Simulation summary

Calculations on gaseous Ru(NMe2) (name: (dimethylamido)ruthenium) with ωB97M-V//ωB97X-D3(BJ) (remark: not checked against measurements; spin-contaminated) yield an electron affinity (vertical) of 0.61 eV, an EA (adiabatic) of 0.68 eV and a vertical detachment energy of the anion of 0.66 eV.

Calculations on gaseous Mo(MeCp)(CO)2(NO) (name: dicarbonyl(methylcyclopentadienyl)(nitrosyl)molybdenum) with B2GP-PLYP-D3(BJ)//ωB97X-D3(BJ) (remark: not checked against measurements) yield an electron affinity (vertical) of -0.24 eV.

With B2GP-PLYP-D3(BJ)//ωB97X-D3(BJ), we obtain for gaseous NbMe (name: methylniobium) (remark: not checked against measurements; spin-contaminated) an electron affinity (vertical) of 0.56 eV.

With ωB97M-V//ωB97X-D3(BJ), we obtain for gaseous SeI3 (name: selenium triiodide) (remark: not checked against measurements; probably a little low, as the bonds to iodine come out too short) an electron affinity (vertical) of 3.03 eV and a vertical detachment energy of the anion of 4.25 eV.